Computed values

Formula, Symmetry, System, Method, Remark, Electron effective mass m* [m_e]
zinc-blende BeSe, F-43m, -, r²SCAN, -, 0.35
SbSeCl, R-3m, "sheet, 1 layer", TASK, -, 0.23
ordered Rb0.5K0.5CaSb, "P4mm, no. 99", -, HSE06, doubtful, 0.24
Sb4TeSe3Br4, "P3m1, no. 156", -, rVV10, doubtful: two programs disagree under rVV10, 0.36
Cs4RhO4, C2/m, -, GGA-PBEsol, doubtful, 2.94
YGaI4, "C2/m, no. 12", "sheet, 1 monolayer", r²SCAN+rVV10, doubtful, 0.69
ordered Sr0.5Ca0.5MoO4, "I-4, no. 82", -, rVV10+U, doubtful, 3.07
ordered WS1.5Te0.25Se0.25, "Pm, no. 6", -, r²SCAN, doubtful, 0.68